DFT results

[r2SCAN+rVV10] MnNiN₂(110) surface in I4̄2d, thickness t = 7.5 Å: DOS within ~0.2 eV of EF = 0.610 states/eV per atom
[LDA] TaWMo₂ in P4/mmm: DOS within ~0.2 eV of EF = 0.477 states/eV per atom, average electron speed at the Fermi level = 7.106 10⁵ m/s
[HISS] PdAu₂Sn₂(001) surface in C2/c, thickness t = 9.8 Å (remark: doubtful): DOS within ~0.2 eV of EF = 0.374 states/eV per atom
[r2SCAN] OsOCl₂ in Immm, 2D form, 2-layer-thick film: DOS within ~0.2 eV of EF = 0.216 states/eV per atom
[PBEsol] MgScIrNi in F4̄3m: DOS within ~0.2 eV of EF = 0.368 states/eV per atom, average electron speed at the Fermi level = 4.203 10⁵ m/s, isotropic shear modulus μ (Hill approximation) = 49.06 GPa, Young's modulus (Voigt–Reuss–Hill average) = 131.6 GPa, C11 = 169.2 GPa, C12 = 122.3 GPa
[HSE06] Pd₈Ga₂Ge(010) surface in Immm, thickness t = 10.5 Å: DOS within ~0.2 eV of EF = 0.287 states/eV per atom
[HSE06] MgYAl(101̄0) surface in P6₃/mmc, thickness t = 13.1 Å: DOS within ~0.2 eV of EF = 0.663 states/eV per atom
[HSE06] CaCu₂In in Pmma: DOS within ~0.2 eV of EF = 0.333 states/eV per atom
[PBEsol] Cu₂AsSe₂S(010) surface in Cmc2₁, thickness t = 3.7 Å (remark: doubtful): DOS within ~0.2 eV of EF = 0.464 states/eV per atom
[r2SCAN+D3(BJ)] tetragonal CsO₂: DOS within ~0.2 eV of EF = 2.310 states/eV per atom, average electron speed at the Fermi level = 0.928 10⁵ m/s
[LDA] CuBr2 in C2/m: DOS within ~0.2 eV of EF = 0.644 states/eV per atom, average electron speed at the Fermi level = 3.662 10⁵ m/s
[PBEsol] Sc₂Pd₄ZnIn(101̄0) surface in R3̄m, thickness t = 6.5 Å: DOS within ~0.2 eV of EF = 0.545 states/eV per atom
[PBEsol] Zr₂CoS₄(010) surface in Cm, thickness t = 7.2 Å: DOS within ~0.2 eV of EF = 0.348 states/eV per atom, spin polarization ratio near the Fermi energy = -94.16 %, largest single-site spin moment (m_max) = 1.579 μB
[vdW-DF3-opt2] Y3RhNi in P21/m, (010) surface, 7.9 Å film: DOS within ~0.2 eV of EF = 0.883 states/eV per atom
[PBEsol] Au₃AgIn₅(100) surface in I4̄m2, thickness t = 6.9 Å (remark: doubtful): DOS within ~0.2 eV of EF = 0.364 states/eV per atom
[r2SCAN] orthorhombic EuCrO₃(100) surface, thickness t = 8.1 Å (remark: not the ground state): DOS within ~0.2 eV of EF = 0.587 states/eV per atom, spin polarization ratio near the Fermi energy = 100 %, largest single-site spin moment (m_max) = 6.317 μB
[optB88-vdW] Sc₂CuS(110) surface in Cmcm, thickness t = 10.5 Å: DOS within ~0.2 eV of EF = 0.771 states/eV per atom
[r2SCAN+SOC] CaPtZn₃ in Cmcm: DOS within ~0.2 eV of EF = 0.346 states/eV per atom
[optB88-vdW] Sr₃Ca₅(112̄0) surface in R3̄m, thickness t = 8.0 Å (remark: doubtful): DOS within ~0.2 eV of EF = 1.295 states/eV per atom
[PBEsol] AuSn₂Sb(101̄0) surface in R3̄m, thickness t = 7.3 Å (remark: doubtful): DOS within ~0.2 eV of EF = 0.332 states/eV per atom
[r2SCAN] CaLaPd₂As₂ in P3̄m1: DOS within ~0.2 eV of EF = 0.255 states/eV per atom
[PBEsol] CaLaS₂(110) surface in P4/mmm, thickness t = 14.3 Å: DOS within ~0.2 eV of EF = 0.367 states/eV per atom
[PBEsol] BaCa₂Mg(110) surface in P4mm, thickness t = 8.7 Å (remark: doubtful): DOS within ~0.2 eV of EF = 1.430 states/eV per atom
[LDA+SOC] Ru₂CoCuAl₄(110) surface in P4mm, thickness t = 4.2 Å: DOS within ~0.2 eV of EF = 1.175 states/eV per atom, largest single-site spin moment (m_max) = 0.030 μB